Simulation summary

amorphous form of InGaZnO4, In atom (neighbours O at 2.10, 2.11, 2.14 and 2.14 Å; nearest metal In at 2.93 Å; 1.91 Å from the defect) at an O vacancy (charge +1; the missing O was bonded to 2 In and 1 Zn; nearest metals In at 1.9 Å, In at 1.9 Å, Zn at 2.9 Å, Zn at 3.4 Å and Ga at 3.6 Å) by LAK on r²SCAN geometries (remark: not checked against measurements; a learned potential made the glass; the isotropic part lacks core polarization; this form is never the stable one in HSE06) => isotropic ¹¹⁵In HFCC 1082 MHz, principal value of A(¹¹⁵In) with the smallest magnitude 991 MHz, principal ¹¹⁵In hyperfine coupling constant of intermediate magnitude 994 MHz, ¹¹⁵In HFCC (largest-magnitude principal component) 1263 MHz